compound & symmetry & case & functional & remark & one-third of the trace of the ⁵⁹Co hyperfine tensor [MHz] & b(⁵⁹Co) (defined by A$_∥$ = a + 2b) [MHz] \\
\hline
rutile GeO$_2$ & No. 136 & Co$_{\mathrm{Ge}}$ defect, charge 0, spin 1/2, about D2h symmetry, nucleus: Co with 6 O at 1.87 Å, part of the defect and with the most spin & r2SCAN on HSE06 geometries & transition-metal guests' couplings missed their lab check; the orbital term is left out, and may be large; in a test radical the isotropic part was over 25% off the all-electron value & -105 & -111 \\
rutile TiO2 & P42/mnm & Co on Ti's site, charge +1, spin 1, about C1 symmetry, nucleus: Co with 6 O at 1.81 to 1.92 Å, part of the defect, 1.81 Å from the atom with the most spin & DD-PBE0 on HSE06 geometries & transition-metal guests' couplings missed their lab check; this charge is never the stable one; the orbital term is left out, and may be large & -70.6 & -45.8 \\